Calculated properties

TiLi₂Na₂S₂O₂ (C2/m) (under an applied pressure of 12 GPa) was studied in PBEsol, where its reflectance at 589 nm equals 24.43 %, its refractive index at 589 nm equals 2.711, its extinction coefficient at 589 nm equals 0.761, its refractive index at 193 nm equals 2.136 and its extinction coefficient at 193 nm equals 1.380.

Within r2SCAN+rVV10, In₃GaP₂Sb₂ (Pm) is found to have a reflectance at 589 nm of 37.80 %, a refractive index at 589 nm of 4.071, an extinction coefficient at 589 nm of 0.684, a refractive index at 193 nm of 1.040 and an extinction coefficient at 193 nm of 2.374.

Within PBEsol, Al₂Au₂Ni₂TiZr (P3m1) is found to have a reflectance at 589 nm of 52.56 %, a refractive index at 589 nm of 3.896, an extinction coefficient at 589 nm of 2.980, a refractive index at 193 nm of 1.531 and an extinction coefficient at 193 nm of 2.184.

HIrS₂ (Pmn2₁) was studied in TASK (remark: doubtful), where its reflectance at 589 nm equals 40.15 %, its refractive index at 589 nm equals 3.541 and its extinction coefficient at 589 nm equals 1.745.

Within SCAN, Al₅CoMn₄ (P4/mmm) is found to have a reflectance at 589 nm of 48.61 %, a refractive index at 589 nm of 2.664, an extinction coefficient at 589 nm of 2.704, a refractive index at 193 nm of 2.069 and an extinction coefficient at 193 nm of 2.391.

ordered In₀.₇₅Ga₀.₂₅Lu (P4/mmm) was studied in r2SCAN, where its reflectance at 589 nm equals 51.84 %, its refractive index at 589 nm equals 3.200, its extinction coefficient at 589 nm equals 2.989, its refractive index at 193 nm equals 1.159 and its extinction coefficient at 193 nm equals 2.201.

Within PBEsol, ordered Ta₀.₅Nb₀.₅Rh₃ (P4/mmm) is found to have a reflectance at 589 nm of 61.30 %, an extinction coefficient at 589 nm of 4.027 and a refractive index at 193 nm of 0.821.

ordered In₀.₅Ga₀.₅Se (P4₂/m) was studied in TASK, where its reflectance at 589 nm equals 14.76 %, its refractive index at 589 nm equals 2.248, its extinction coefficient at 589 nm equals 0.000, its refractive index at 193 nm equals 1.674 and its extinction coefficient at 193 nm equals 1.492.

Within r2SCAN, PdLa₂As₂ (P6₃/mmc) (under an applied pressure of 1 GPa) is found to have a reflectance at 589 nm of 36.28 %, a refractive index at 589 nm of 3.103, an extinction coefficient at 589 nm of 1.626, a refractive index at 193 nm of 1.846 and an extinction coefficient at 193 nm of 2.155.

Sn₆PdCa (P4/mmm) was studied in PBEsol, where its reflectance at 589 nm equals 68.88 %, its refractive index at 589 nm equals 2.860, its extinction coefficient at 589 nm equals 4.676, its refractive index at 193 nm equals 0.500 and its extinction coefficient at 193 nm equals 1.984.

Y₄P₃Bi (Pm3̄m) (under an applied pressure of 0.5 GPa) was studied in PBEsol, where its reflectance at 589 nm equals 37.60 %, its refractive index at 589 nm equals 3.138, its extinction coefficient at 589 nm equals 1.730, its refractive index at 193 nm equals 1.605 and its extinction coefficient at 193 nm equals 2.167.

Within r2SCAN, Fe₂TiSr₃O₉ (P4/mmm) (ε = +1.6% along [110], all other strain components zero) is found to have a reflectance at 589 nm of 35.59 %, a refractive index at 589 nm of 2.748, an extinction coefficient at 589 nm of 1.737, a refractive index at 193 nm of 1.332 and an extinction coefficient at 193 nm of 0.759.